We ran rVV10 on Ga_In (q = 0) (site 1 of 4) in ordered In₀.₅Ga₀.₅Se₀.₈₇₅Te₀.₁₂₅ (Pm) (32-atom simulation cell, with respect to the elemental phases) and found that its energy of formation is -0.2 eV.
When Li₂ReI₆ (P3̄1m) is calculated with r²SCAN+rVV10 (remark: not the ground state), the hole effective mass mh* harmonically averaged over directions is 1.190 m₀ and the highest spin moment of any atom is 2.309 μ_B.
We ran optPBE-vdW on Si substituting for C (next to 6 Nb) in TaNb2MoC2 (P3m1) (1 in 8) and found that its DOS near EF (about ±0.4 eV) is 0.438 states/eV per atom.
We ran MACE-MPA-0 (machine-learned potential) on FeRu2Co5Ni2 (Cm) and found that its volume per atom is 12 Å³ per atom.